DFT results

At the r2SCAN molecular dynamics level, the recoil ejection of N from the surface of rearranged form of bare β-Si3N4(0001) (kick 50° from the outward normal at a random open azimuth to the N atom, which has 2 N-Si bonds to the surface and is outermost, 1.50 nm² cell at 0 K, one trajectory after a recoil of 10.76 eV) shows a maximum restoring force F_max on N of 5.37 eV/Å, a N height change z − z_0 at the peak restoring force of 0.80 Å, an exit angle relative to the surface normal as the nitrogen breaks free of 69 °, a lateral kinetic energy of the N atom as it clears the surface of 1.47 eV, a substrate kinetic energy as the nitrogen atom escapes from the surface of 0.77 eV and a maximum slab-atom displacement d_max as the N clears the surface of 0.66 Å.